Simulation summary

Within HSE06 on r2SCAN+rVV10 geometries, polar orthorhombic (Pca21) Hf0.75Zr0.25O2 with Ge on 6.25% of the cation sites (stress-free, one quasi-random Hf23Zr7Ge2O64 cell, uniform polarization reversal with the polar and spacer layers swapping roles) (remark: another path to the same state is lower) is found to have a computed band-gap energy (at the transition state) of 5.9 eV.
monoclinic (P21/c) Hf0.5Zr0.5O2 with Al on 6.25% of cation sites and F on 3.12% of anion sites (stress-free, one quasi-random Hf15Zr15Al2O62F2 cell) was studied in hybrid DFT (HSE06) (remark: not checked against measurements), where its computed band-gap energy (counting any defect levels) equals 5.5 eV.
Within DFT (r2SCAN), planar-constrained hexagonal h-AlN with 33.3% of the cations replaced by Y (clamped to the wurtzite phase's (0001) plane at -1% biaxial strain, one quasi-random Al32Y16N48 cell) (remark: the same calculation in HSE06 missed its lab check) is found to have a computed band-gap energy (counting any defect levels) of 2.4 eV.
rock salt AlN with Mg on 12.5% of the cation sites and compensating vacancies on 4.17% of the N sites (stress-free, one quasi-random Al42Mg6N46 cell) was studied in DFT (PBEsol) (remark: the same calculation in HSE06 missed its lab check), where its computed band-gap energy (counting any defect levels) equals 0.9 eV.
Within HSE06 on r2SCAN+rVV10 geometries, rock-salt MgO:Hf with 2 Hf substituting for Mg and 2 Mg vacancies, 16 formula units (lowest arrangement found, stress-free, space group C2/m) (remark: not checked against measurements) is found to have a computed band-gap energy of 6.1 eV.
Within DD-PBE0 on r2SCAN+rVV10 geometries, BaTiO3 (perovskite, 8 f.u. cell, 1 Nb in place of Ti, 1 N in place of O) (lowest arrangement found, stress-free, space group Cm) (remark: not checked against measurements) is found to have a computed band-gap energy of 3.3 eV.
non-polar orthorhombic Hf0.5Zr0.5O2 (space group Pbcn) co-doped with 6.25 cat.% Ba and 12.5 cat.% Ta (stress-free, one quasi-random Hf13Zr13Ta4Ba2O64 cell) was studied in HSE06 on r2SCAN+rVV10 geometries (remark: not checked against measurements), where its computed band-gap energy (counting any defect levels) equals 5.3 eV.
Within HSE06 on r2SCAN+rVV10 geometries, rock-salt MgO:Ti with 2 Ti substituting for Mg and 2 Mg vacancies, 16 formula units (lowest arrangement found, stress-free, space group C2/m) (remark: not checked against measurements) is found to have a computed band-gap energy of 4.6 eV.
Within DFT (PBEsol), a rocksalt-structured MgO/ZnO superlattice with (001) interfaces (2 and 2 cation planes in turn, stress-free, space group P4/nmm) (remark: not checked against measurements) is found to have a computed band-gap energy of 2.0 eV.
wurtzite AlN with Mg on 16.7% of the cation sites and Ti on 16.7% of the cation sites ((0001) film at -1% biaxial strain, one quasi-random Al32Mg8Ti8N48 cell, lowest unconstrained path found for polarization reversal in 48 formula units) was studied in HSE06 on r2SCAN+rVV10 geometries, where its computed band-gap energy (at the transition state) equals 2.7 eV.
wz-Zn0.67Mg0.33O with Sc and compensating vacancies on 8.33% and 4.17% of the cation lattice sites, respectively (stress-free, one quasi-random Zn26Mg16Sc4O48 cell) was studied in HSE06 on r2SCAN+rVV10 geometries (remark: this method missed its lab check), where its computed band-gap energy (counting any defect levels) equals 3.3 eV.
wurtzite GaN alloyed with Ca and Ge at 25% and 25% of the cation sites, respectively (stress-free, one quasi-random Ga24Ca12Ge12N48 cell, uniform polarization reversal through the layered hexagonal structure) was studied in HSE06 on r2SCAN+rVV10 geometries, where its computed band-gap energy (at the transition state) equals 1.6 eV.
Pca2₁ HfO2 with 6.25% Sc on cation sites, compensated by vacancies on 1.56% of O sites (clamped to the polar phase's (001) plane at 0% biaxial strain, in its own lowest orientation, one quasi-random Hf30Sc2O63 cell) was studied in DFT-LDA (remark: not checked against measurements), where its computed band-gap energy (counting any defect levels) equals 3.5 eV.
Within DFT (r2SCAN), m-phase ZrO2 (P21/c) containing scandium at 3.12% and vanadium at 3.12% of all cations (stress-free, one quasi-random Zr30ScVO64 cell) (remark: not checked against measurements) is found to have a computed band-gap energy (counting any defect levels) of 2.1 eV.
Within r2SCAN+rVV10, monolayer AlInSSe2 in the α-In2Se3 structure (bottom to top: Se-Al-S-In-Se) (the polar form is the one with its fourfold metal below, in the reversed form with its fourfold metal above, on the polar form's lattice) (remark: not checked against measurements) is found to have a computed band-gap energy of 1.9 eV.
TiO2 (anatase, 16 f.u.) with Ti partially replaced by 1 Zn and 1 W (lowest arrangement found, stress-free, space group Pmm2) was studied in DFT (PBEsol) (remark: not checked against measurements), where its computed band-gap energy equals 2.0 eV.
antipolar orthorhombic Hf0.5Zr0.5O2 (Pbca) with 12.5% of the cations replaced by Gd and 6.25% of the anions by F (stress-free, one quasi-random Hf14Zr14Gd4O60F4 cell) was studied in HSE06 on r2SCAN+rVV10 geometries (remark: not checked against measurements; 4f levels left out), where its computed band-gap energy (counting any defect levels) equals 5.6 eV.
Within HSE06 on r2SCAN+rVV10 geometries, bilayer MoSSe with the Se–Se interface (S–Mo–Se/Se–Mo–S) and AbA BcB stacking (at +4% biaxial strain, sites lettered from the bottom, anions in capitals) (remark: not checked against measurements) is found to have a computed band-gap energy of 1.0 eV.
Within HSE06 on r2SCAN+rVV10 geometries, wurtzite ZnO with Be on 8.33% of the cation sites ((0001) film at 0% biaxial strain, one quasi-random Zn44Be4O48 cell, uniform polarization reversal through the layered hexagonal structure) is found to have a computed band-gap energy (at the transition state) of 3.0 eV.
Within HSE06 on r2SCAN+rVV10 geometries, rutile-type TiO2 with 1 Sb on the Ti sublattice and 1 N on the O sublattice per 16-formula-unit cell (lowest arrangement found, stress-free, space group Fmm2) (remark: not checked against measurements) is found to have a computed band-gap energy of 3.0 eV.
Within HSE06 on r2SCAN+rVV10 geometries, wurtzite AlN with Zn on 8.33% of the cation sites and Ti on 8.33% of the cation sites ((0001) film at +3% biaxial strain, one quasi-random Al40Zn4Ti4N48 cell, uniform polarization reversal through the layered hexagonal structure) is found to have a computed band-gap energy (at the transition state) of 2.4 eV.
Within HSE06 on r2SCAN+rVV10 geometries, polar orthorhombic (Pca21) Hf0.75Zr0.25O2 with Ga on 6.25% of the cation sites and compensating vacancies on 1.56% of the O sites (stress-free, one quasi-random Hf23Zr7Ga2O63 cell, uniform polarization reversal with the polar and spacer layers swapping roles) (remark: the band's highest image may be no saddle; another path to the same state is lower) is found to have a computed band-gap energy (at the transition state) of 5.1 eV.
Within hybrid DFT (HSE06), polar orthorhombic (Pca21) HfO2 with Mg on 6.25% of the cation sites and Mo on 6.25% of the cation sites (stress-free, one quasi-random Hf28Mg2Mo2O64 cell) (remark: not checked against measurements) is found to have a computed band-gap energy (counting any defect levels) of 3.4 eV.
wurtzite AlN with In on 16.7% of the cation sites and La on 16.7% of the cation sites (stress-free, one quasi-random Al32In8La8N48 cell) was studied in r2SCAN+rVV10 (remark: the same calculation in HSE06 missed its lab check), where its computed band-gap energy (counting any defect levels) equals 2.0 eV.